Q: What does r2SCAN meta-GGA give for KAgO2 in C2/c?
A: The mass density is 3.780 g/cm³, the mean nearest-neighbour distance is 2.176 Å, the lattice parameter a is 6.751 Å, the b lattice parameter is 8.515 Å, the cell parameter along the c axis is 5.793 Å and the lattice parameter β (conventional cell) is 109.2 degrees.

Q: What does r2SCAN meta-GGA give for BaAlSn in P-6m2?
A: The mass density is 4.809 g/cm³, the mean nearest-neighbour distance is 3.037 Å, the lattice parameter a is 4.645 Å, the cell parameter along the c axis is 5.229 Å and the average nearest-neighbor distance at the 12-coordinate Ba site is 3.745 Å.